Calculated properties

Within rMS-RPBEl, Cu₆MgAl (P6̄m2) is found to have a volume of 13 Å³ per atom.
Within SevenNet-l3i5 (machine-learned potential), Mo₂Si₃C₅ (R3m) (-1.5% axial strain in the [0001] direction) (remark: without LO-TO splitting) is found to have a highest zone-center phonon of 920 cm⁻¹.